Simulation summary

| Compound | Symmetry | System | Theory | Result |
|---|---|---|---|---|
| InAl3BP5 | R3m | - | B3LYP | computed smallest direct gap 1.524 eV; median energy of the optical transitions 6.147 eV |
| cadmium metaborate (CdB₂O₄) | I4/m, tetragonal | -1.2% uniaxial strain along [001] | evGW@r2SCAN | computed smallest direct gap 6.666 eV |
| monoclinic barium bismuth oxide | C2/m, monoclinic | +3% uniaxial strain along [001], other dimensions held | hybrid DFT (HSE06) | computed smallest direct gap 2.018 eV; energy relative to the unstrained cell 9.537 meV/atom; uniaxial stress, positive in tension 6.042 GPa |
| C₂H₈INOGe | P1̄, triclinic | at 4.5 GPa | HSE06+D3 | computed smallest direct gap 4.382 eV |
| Bi2Ge2O7 | C2/m | - | WC | computed smallest direct gap 1.848 eV |
| GeSi₅ | C222, orthorhombic | +3% biaxial strain in the (001) plane, other dimensions held | DFT (PBEsol) | computed smallest direct gap 0.373 eV |
| CaPb₃Ge₂O₈ | C2, monoclinic | +1% uniaxial strain along [010] | DD-r2SCANH | computed smallest direct gap 4.894 eV |
| C₆FI₂N₃O₆ | C2, monoclinic | - | HSE06+D3 | computed smallest direct gap 3.225 eV |
| Rb₄KI₅ | Immm, orthorhombic | - | hybrid DFT (HSE06) | computed smallest direct gap 4.933 eV |
| C₃H₅NTe₂ | P1̄, triclinic | at 2 GPa | HSE06+D3 | computed smallest direct gap 2.676 eV |
| MgCd2Te3 | C2 | +1.5% shear strain between [100] and [010] | TASK | computed smallest direct gap 2.109 eV |
| C10H16N2Se2 | P-1 | at 1 GPa | DD-RSH-CAM | computed smallest direct gap 4.792 eV |